Computed values

r²SCAN on r²SCAN+rVV10 geometries predicts that a surface Ru atom (bonded to 9 Ru, and to C of the adsorbate; 1.2 Å below the adsorbate-free surface's top heavy atom) beside intact adsorbed Pt(MeCp)Me3 on (2×2)-O/Ru(0001) (0.25 ML, hcp hollow) (at a coverage of 0.99/nm²) (remark: partly dissociated, with a bond stretched by over 18%) has a Bader charge on Ru in the ground state of 0.11 e and a final-state partial charge on Ru from Bader analysis, including the charge of the core hole of -0.21 e.